DFT results

a tunnelling model on HSE06+SOC run on B for Si in plane 1 (site 3, with 3 Ti and 3 Si as neighbours) at a contact of amorphous Ti0.50Si0.50 on Si, sample 23 finished: log₁₀[ρc/(Ω cm²)] = -8.73
a tunnelling model on r2SCAN (VASP, relaxed) run on P for Si in plane 2 (site 1, with 1 Ti and 4 Si as neighbours) at a contact of amorphous Ti0.50Si0.50 on Si, sample 7 finished: log₁₀[ρc/(Ω cm²)] = -9.33
a tunnelling model on r2SCAN (our DFT code, on VASP's structure, k points: 4) run on Ga substituting for Si in the film (site 1, 2 Ge and 2 Si neighbors) of the amorphous Ti0.50(Si,Ge)0.50/Si0.5Ge0.5 contact (sample 11) finished: log₁₀[ρc/(Ω cm²)] = -9.25